When Pt2GeSi (P21/m) (+1% biaxial strain in the (001) plane, other dimensions held) is calculated with PBEsol, the avg. NN distance r_NN is 2.445 Å, the smallest first-neighbour distance of platinum is 2.408 Å and the maximum first-shell bond length around platinum is 3.098 Å.
We ran PBE on BaSrHf2O6 (P4/mmm) ([010] axis strained by +2%, remaining dimensions unchanged) and found that its avg. NN distance r_NN is 2.257 Å, its smallest first-neighbour distance of hafnium is 2.055 Å and its maximum first-shell bond length around hafnium is 2.114 Å.